compound & symmetry & system & method & remark & substitutional energy [eV] \\
\hline
L10 IrV & - & Sb$_{Ir}$, sublattice concentration 1/16 & HSE06 hybrid DFT & - & 0.32 \\
N$_{2}$SiTi$_{3}$ & P6$_{3}$/mmc, No. 194 & Al$_{Si}$, sublattice concentration 1/8 & r²SCAN+D3(BJ)-ATM & - & 0.03 \\
In$_{3}$Np & Pm$\bar{3}$m, No. 221 & Zr$_{Np}$, sublattice concentration 1/8 & DFT (PBEsol) & doubtful & -1.23 \\
β-GaSe & P6$_{3}$/mmc, No. 194 & Be$_{Ga}$, sublattice concentration 1/16 & rMS-RPBEl & doubtful: it includes the strain energy of another functional's geometry & 0.69 \\
CaIn$_{5}$Zn & P4/mmm, No. 123 & Ga$_{In}$ (12-fold site), sublattice concentration 1/20 & PET-OMAD-S (machine-learned potential) & - & 0.09 \\
Pb$_{3}$S$_{4}$Sn & Pmn2$_{1}$, No. 31 & N$_{S}$ (site 2 of 3), sublattice concentration 1/16 & vdW-DF-cx & doubtful: it includes the strain energy of another functional's geometry & 2.93 \\
Ga4AlSb5 & I-4m2 & Ge substituting for Sb (site 1 of 3), 1 in 15 & r²SCAN+rVV10 & doubtful: it includes the strain energy of another functional's geometry & 0.79 \\
EuGePt & P2$_{1}$3, No. 198 & La$_{Eu}$, sublattice concentration 1/8 & PET-OMat-S (machine-learned potential) & - & -0.34 \\
TiCo6P4 & P-6m2 & S substituting for P (6-fold site), 1 in 12 & vdW-DF2 & doubtful: it includes the strain energy of another functional's geometry & 0.59 \\
TiP2O6F2 & P-3 & Sb substituting for P, 1 in 6 & r²SCAN+D3(BJ) & - & 4.84 \\
Ag$_{2}$Al$_{4}$Ga & R$\bar{3}$m, No. 166 & Cd$_{Ag}$, sublattice concentration 1/8 & r2SCAN meta-GGA & - & 0.50 \\
PtAgO2 & P2/m & Cd substituting for Ag (site 2 of 2), 1 in 6 & DFT (PBEsol) & doubtful: it relaxed to a cell whose proportions differ from the given one's by over 8% & -0.62 \\
Hf$_{2}$NbS$_{8}$Zr & P$\bar{3}$m1, No. 164 & P$_{S}$ (site 1 of 4), sublattice concentration 1/24 & r²SCAN+D3(BJ) & - & 2.91 \\
BiMg$_{3}$Rh$_{3}$ & R$\bar{3}$m, No. 166 & Au$_{Bi}$, sublattice concentration 1/4 & DFT (PBEsol) & - & -0.21 \\
AgBaFTe & P4/nmm, No. 129 & Li$_{Ag}$, sublattice concentration 1/8 & r2SCAN meta-GGA & - & -1.64 \\
Cs2AuSb & Cmcm & As substituting for Sb, 1 in 8 & r2SCAN meta-GGA & - & 0.09 \\